Simulation summary

r²SCAN+rVV10 gives orthorhombic BaPdS2 (110)/cubic ZnS (110) a work of separation of 0.54 J/m², a shortest distance across of 2.36 Å and an interface dipole of -1.55 eV.

r²SCAN+rVV10 gives tetragonal BaNb7O9 (001)/tetragonal V5Si3 (100) a work of separation of 2.40 J/m², a shortest distance across of 1.94 Å and a contact potential of -0.74 eV.

r²SCAN+rVV10 predicts that tetragonal MoSi2 (101)/cubic Y2O3 (110) (remark: this method failed a lab check: work of separation) has a work of separation of 1.34 J/m².

r²SCAN+rVV10 gives InSe (0001) (P-6m2)/cubic GaP (111)B a work of separation of 0.38 J/m², a shortest distance across of 2.53 Å and an interface dipole of -0.69 eV.

r²SCAN+rVV10 predicts that cubic GaP (110)/tetragonal Si3Ge (112) [diamond structure (110)] has a work of separation of 2.68 J/m², a shortest distance across of 2.28 Å and an interface dipole of -0.11 eV.

r²SCAN+rVV10 predicts that monoclinic InGa3N4 (010) [wurtzite (11-20)]/cubic AlP (100) has a work of separation of 2.20 J/m², a shortest distance across of 1.85 Å and an interface dipole of -0.25 eV.

r²SCAN+rVV10 predicts that tetragonal AgInSe2 (101)/rhombohedral Sb2Te3 (0001) has a work of separation of 0.25 J/m², a shortest distance across of 2.99 Å and an interface dipole of 0.30 eV.

r²SCAN+rVV10 predicts that monoclinic Pt3Si (110)/orthorhombic MgTi2O5 (110) (remark: this method failed a lab check: work of separation) has a work of separation of 1.33 J/m².